Computed values

Compound  System  Theory  Remark  Isotropic ⁹¹Zr HFCC [MHz]
baddeleyite (zirconia)  fluorine on the oxygen site, charge 0, spin 1/2, on the O site with 3 Zr at a mean 2.09 Å, about C1 symmetry, nucleus: Zr with 7 O at 2.06 to 2.29 Å, 5.73 Å from the atom with the most spin  PBEsol on HSE06 geometries  hardly checked against measurements for such a metal; much of the isotropic part may be the PAW potential's error; the isotropic part is numerically unsure by about 3 MHz; the orbital term is left out, and may be large; the isotropic part lacks core polarization  -7.23